DFT results

ceria (cerium(IV) oxide) | r2SCAN meta-GGA | electronic permittivity 6.93 | ionic permittivity 21.6 | refractive index 2.63 | birefringence 0.000 | reflectance below the gap 0.202 | electronic polarisability 6.37 Å³ per formula unit; vs lab value: electronic permittivity = 5.31 (fluorite), refractive index = 2.2 (cubic, at 5000 nm)
Ca$_{3}$Ta$_{2}$O$_{8}$ (space group I4$_{1}$/a) | r2SCAN meta-GGA | electronic permittivity 3.88 | ionic permittivity 14.3 | refractive index 1.97 | birefringence 0.006 | reflectance below the gap 0.107 | electronic polarisability 20.0 Å³ per formula unit